Compound; Symmetry; Case; Theory; Result
Zn4NiPtScLa; Amm2, no. 38; -; PBEsol+DMFT; "largest lasting moment of a d shell in the paramagnet 0.019 μB; largest instantaneous moment of a d shell 0.909 μB; mass enhancement of the quasiparticles 1.033"
Zn5Pd6Fe(100) surface; C2/m, no. 12; 6.5 Å thick film; PBEsol+DMFT; "largest lasting moment of a d shell in the paramagnet 2.802 μB; largest instantaneous moment of a d shell 2.889 μB"
WRuO5; Pmma, no. 51; N_O defect (next to 2 Ru), substitution level 1/20; PBEsol+DMFT; "largest lasting moment of a d shell in the paramagnet 0.238 μB; largest instantaneous moment of a d shell 1.508 μB"
Co2CaSi2; -; slab model of the (100) surface, t ≈ 10 Å, outermost Co atoms replaced with Ni; PBEsol+DMFT; "largest lasting moment of a d shell in the paramagnet 0.132 μB; largest instantaneous moment of a d shell 1.359 μB; mass enhancement of the quasiparticles 1.199"
MoAu5; Amm2; -; PBEsol+DMFT; "largest lasting moment of a d shell in the paramagnet 1.147 μB; largest instantaneous moment of a d shell 2.194 μB; mass enhancement of the quasiparticles 1.995"
Al3CuNi2; P4/mmm, no. 123; Au_Cu defect, substitution level 1/4; PBEsol+DMFT; "largest lasting moment of a d shell in the paramagnet 0.037 μB; largest instantaneous moment of a d shell 0.925 μB"
Co2CaBP; I4mm, no. 107; Fe_Co defect, substitution level 1/10; PBEsol+DMFT; "largest lasting moment of a d shell in the paramagnet 0.146 μB; largest instantaneous moment of a d shell 1.667 μB"
AlNiTa4; P4/mcc, no. 124; He_i^× defect, simulation box of 24 atoms; PBEsol+DMFT; "largest lasting moment of a d shell in the paramagnet 0.050 μB; largest instantaneous moment of a d shell 1.090 μB"